Simulation summary

Ti4V4Mn4Fe3Co (space group #107) | DFT (PBEsol) | D_calc 7.327 g/cm³ | average nearest-neighbor distance ⟨dNN⟩ 2.468 Å | cell parameter a 5.750 Å | c-axis lattice parameter 11.54 Å | average distance from Fe to its 14 nearest neighbors 2.662 Å | average distance from Co to its 14 nearest neighbors 2.666 Å
Ga4Sb3As (space group #215) | DFT (PBEsol) | D_calc 5.524 g/cm³ | average nearest-neighbor distance ⟨dNN⟩ 2.553 Å | cell parameter a 6.002 Å | average distance from As to its 4 nearest neighbors 2.506 Å | average distance from Sb to its 4 nearest neighbors 2.631 Å